Computed values

| Compound | Symmetry | System | Method | Remark | Calculated bandgap [eV] |
|---|---|---|---|---|---|
| Hf2SiAsTe2 | P-4m2 | sheet, 1 layer | DFT (LDA) | - | 0.00 |
| inverse Heusler Fe<sub>2</sub>CoSi | No. 216 | - | hybrid DFT (HSE06) | - | 0.00 |
| rhombohedral Sc<sub>4</sub>Rh<sub>2</sub>NiGa | No. 166 | (10-10) facet, d<sub>slab</sub> = 6.5 Å | hybrid DFT (HSE06) | - | 0.00 |
| orthorhombic K<sub>2</sub>HfHF<sub>5</sub> | No. 38 | - | GW (G0W0@HSE06) | - | 8.87 |
| trigonal ZrSn<sub>2</sub>S<sub>6</sub> | No. 162 | two-dimensional crystal, 1 ML | evGW0@PBEsol | - | 2.72 |
| monoclinic Sc<sub>2</sub>FeSiGe | No. 12 | - | DFT-PBEsol | - | 0.00 |
| hexagonal Ag<sub>3</sub>In | No. 194 | - | SCAN+rVV10 | - | 0.00 |
| tetragonal MnCoSn<sub>4</sub> | No. 97 | - | WC | - | 0.00 |
| TiSiGe | P2/c | - | DFT (LDA) | - | 0.00 |
| rhombohedral Sc<sub>2</sub>BiTe | No. 166 | (11-20) facet, d<sub>slab</sub> = 4.2 Å | DFT (r2SCAN) | - | 0.00 |
| orthorhombic iridium(IV) fluoride | No. 43 | (100) facet, d<sub>slab</sub> = 11.7 Å | DFT-PBEsol | doubtful: the gap is so narrow that the bands may be crossed or inverted | 0.02 |
| hexagonal Sr<sub>2</sub>NiCu | No. 194 | (10-10) facet, d<sub>slab</sub> = 7.2 Å | hybrid DFT (HSE06) | - | 0.00 |